formula	system	theory	remark	Cl 2p3/2 XPS peak position on a binding-energy scale zeroed at the adsorbate-free surface's vacuum level and calibrated with one measured line [eV]
bare a-InGaZnO4	Cl atom (bonded to Hf, and to Ga of the surface) of intact adsorbed HfCl4, adsorption density 0.86 nm⁻²	HSE06 ΔSCF on r2SCAN+rVV10 geometries	its lab check passed, but had no case like this; one small patch, and a learned potential made the glass	204.79